Computed values

HSE run on interstitial H in amorphous InGaZnO4 of low density (5.53 g/cm³), 168-atom sample no. 4, Fermi level at the conduction band minimum, against ½H2 (remark: a learned potential made the glass; not checked against measurements; corrected for the glass's own relaxation) finished: minimum formation energy among the sites for charge +1 = -0.99 eV
HISS run on oxygen vacancy in 2:1:2 amorphous In-Ga-Zn oxide (In:Ga:Zn cation ratio), mean over samples, Fermi level at the conduction band minimum, against ½O2 (remark: a learned potential made the glass; not checked against measurements) finished: minimum formation energy among the sites for charge +2 = 2.62 eV, minimum formation energy among the sites for charge 0 = 2.64 eV